crystal; symmetry; theory; result
K3RbAu2P2; Pm, monoclinic; r²SCAN; mean separation ⟨d⟩ between potassium and its 15 closest neighbors 3.693 Å
K2NaRbAg2Bi2; Pm, monoclinic; r²SCAN; "mean separation ⟨d⟩ between potassium and its 15 closest neighbors 3.932 Å; mean separation ⟨d⟩ between sodium and its 15 closest neighbors 3.943 Å"
Cs3KAg2Sb2; Pm, monoclinic; HSE; "mean separation ⟨d⟩ between potassium and its 15 closest neighbors 4.186 Å; mean separation ⟨d⟩ between cesium and its 15 closest neighbors 4.170 Å"